Calculated properties

Formula	Case	Theory	Remark	Result
reaction Al(dmap)Cl* → AlCl* + dmap* on Al/Ni-terminated NiAl(110)	dmap: 1-dimethylamino-2-propoxide	optB88-vdW//rev-vdW-DF2	this method puts whole depositions too far uphill	ΔE of reaction with adsorbates at infinite separation 1.08 eV
HfO2 (amorphous)	reaction Hf-O + H2O → Hf-OH + H-O of one molecule with one Hf-O bond, mean of representative bonds, n = 3	r²SCAN+rVV10	this method missed its lab check on reaction energies; a learned potential made the glass; the search is unsure in glasses with a metal; many such bonds gave no path; at some sites the attacked bond doesn't fully break; the search may have missed a lower form; at some sites it includes a lasting rearrangement of the glass	product-state energy with the free molecule plus empty glass as the zero of energy (negative = more stable) 0.56 eV
native oxide of molybdenum, modeled as amorphous MoO3 with 4.1 OH per nm²	reaction O-H* + MoOF4 → O-MoF4(OH)*, A = 1.46 nm² per cell	optB88-vdW//r²SCAN+rVV10	not checked against measurements; one patch of a glass that a learned potential made	energy of the adsorbed products relative to the separated reactants -0.24 eV
the reaction CCO* → CO* + C* on Co(0001)	-	r²SCAN+rVV10//rev-vdW-DF2	not checked against measurements	ΔE of reaction with adsorbates at infinite separation 0.40 eV